r2SCAN meta-GGA run on Si(111):H (1 H on each outermost Si), recoil ejection of SiH from the surface, whole SiH group kicked along the outward surface normal, 3 Si–Si bonds to the surface, group's Si atom 1.50 Å below the topmost atom, 1.15 nm² cell, 0 K (remark: Bader's method divides the host's own bonds unreliably) finished: Bader charge on the kicked Si atom before the kick = 0.66 e, average Bader charge on the bonded Si neighbours prior to recoil = -0.03 e